Simulation summary

* α-cristobalite SiO2(101) with 4.9 single silanols per nm², C atom (in C4H12N2Si; bonded to 3 H and N; one of 3 alike) of the adsorbed product of the step O-SiH(NMe2)2* + H → O-SiH(NMe2)(NMeCH2)* + H2 (earlier: SiH(NMe2)3 binds at O-H and loses NMe2 as HNMe2), coverage 0.61 per nm²: r2SCAN ΔSCF on r2SCAN+rVV10 geometries (remark: not checked against measurements; the product may have lower forms) EB(C 1s) − EB(C 1s, C bonded to 3 H and N in gas-phase SiH(NMe2)3) 0.11 eV
* HfO2(-111) (monoclinic, fluorinated, F coverage 18.3 nm⁻²), C atom (bonded to 3 H and Si; one of 3 alike) of intact adsorbed SiMe3(OMe), surface coverage 0.76 nm⁻²: HSE06 ΔSCF on r2SCAN+rVV10 geometries (remark: not checked against measurements; the surface is metastable, as it has a lower form; a bond of the surface opens) ΔBE(C 1s) referenced to C with 3 H neighbors and one Si neighbor in gaseous SiMe3(OMe) 1.09 eV
* a-Al2O3 with OH coverage of 7.2 nm⁻², C atom (bonded to H and 2 C; one of 4 alike) of intact adsorbed benzotriazole, surface coverage 0.90 nm⁻²: HSE06 ΔSCF on r2SCAN+rVV10 geometries (remark: not checked against measurements; one small patch, and a learned potential made the glass; the surface is metastable, as it has a lower form) core-level C 1s binding-energy shift (relative to C bonded to H and 2 C in gaseous benzotriazole, a mean over 4 such atoms) 0.01 eV